Simulation summary

Nb2Co2In (P4/mbm) by PBEsol -> atomic volume 14.9 Å3/atom